Simulation summary

compound	symmetry	theory	highest magnetic moment on any atom [μ_B]	μ0M [T]	energy change from FM to the most stable non-FM ordering [meV per magnetic atom]
beryllium aluminum vanadium oxide (BeAl2VO6)	P-1, #2	r2SCAN+U	0.80	0.00	-1